r2SCAN meta-GGA gives Mn7Ni2Al7 (P4/mmm) a V/N of 13.3 Å3/atom.
r2SCAN+U gives AlTi3O8 (P-1) a V/N of 11.1 Å3/atom.